Calculated properties

LiNbO3-type zinc metastannate, tin vacancy (V_Sn) / r²SCAN with HSE06 band edges / number of unpaired electrons (q = +2): 0.00 / number of unpaired electrons (q = +1): 1 / number of unpaired electrons (q = 0): 2 / number of unpaired electrons (q = -3): 1 / number of unpaired electrons (q = -4): 0.00
barium aluminum niobate (Fm-3m), silicon at the aluminum position (Si_Al) / r²SCAN with HSE06 band edges (remark: further charges may be stable) / number of unpaired electrons (q = +1): 0.00 / number of unpaired electrons (q = 0): 1